| crystal | symmetry | functional | unit cell dimension a [Å] | unit-cell parameter c [Å] |
|---|---|---|---|---|
| hexagonal BaCa2Fe6O12 | P-6, no. 174 | PBE+U | 9.495 | 3.086 |